PbTi2ZrO6 (space group R32) by vdW-DF-C09 -> density of states within about 0.2 eV of the Fermi level 0.538 states/eV per atom, spin polarisation near the Fermi level 41.94 %, largest spin moment on one atom 0.590 μB
orthorhombic Ag$_{5}$CuSn$_{2}$ (space group Pmm2, orthorhombic), +2.4% uniaxial strain along [100] by PBE -> density of states within about 0.2 eV of the Fermi level 0.272 states/eV per atom, energy relative to the unstrained cell 2.135 meV/atom, uniaxial stress, positive in tension 1.482 GPa
orthorhombic NiSBr (space group Pmmn, orthorhombic) by vdW-DF -> density of states within about 0.2 eV of the Fermi level 0.649 states/eV per atom, shear modulus (Hill average) 15.35 GPa, Young's modulus (Hill average) 38.80 GPa
trigonal HfTa$_{3}$C$_{2}$As$_{2}$ (space group P3m1, trigonal) by LDA -> density of states within about 0.2 eV of the Fermi level 0.812 states/eV per atom